crystal	case	functional	remark	E^f (q = +2) [eV]	E^f (q = +1) [eV]	E^f (q = 0) [eV]
a Si vacancy near the interface of Si3N4 on Si(111)	1.7 Å into the Si from interface 1, at a site bonded to 4 Si, Fermi level at the VBM of Si, against Si	HISS	one site in one model; the defect moves or rebonds away from this site; not checked against measurements	2.63	2.86	2.35